Q: What does RPBE on rescaled r²SCAN geometries give for cleavage through a sheet of Mo on Ti sites in the (100) plane of TiN (space group Fm-3m) (2.79 Mo per nm² or 1 per 4 primitive cells of the plane, neutral cell, cut between atomic planes 2.12 Å apart, with Ti and N outermost on both sides) (remark: not checked against measurements)?
A: The change in the relaxed work of separation per Mo atom (its segregation energy from the crystal to the new surface, negative if it embrittles) is -0.07 eV, the relative change in the relaxed work of separation (from the pure crystal's) is -1.6 % and the relaxed work of separation (both faces together) is 2.01 J/m².